Calculated properties

According to r²SCAN+U, Fe2Ge3O8 [C2/m] has a vibrational free energy (50 K) of 75 meV/atom, a vibrational free energy (100 K) of 74 meV/atom, a vibrational free energy (200 K) of 67 meV/atom, a vibrational free energy (298 K) of 54 meV/atom, a vibrational free energy (600 K) of -21 meV/atom and a vibrational free energy (1000 K) of -175 meV/atom.
According to DFT (r2SCAN), copper indium disulfide (CuInS2) [Pna2_1] has a vibrational free energy (50 K) of 34 meV/atom, a vibrational free energy (100 K) of 30 meV/atom, a vibrational free energy (200 K) of 11 meV/atom, a vibrational free energy (298 K) of -19 meV/atom, a vibrational free energy (600 K) of -151 meV/atom and a vibrational free energy (1000 K) of -386 meV/atom.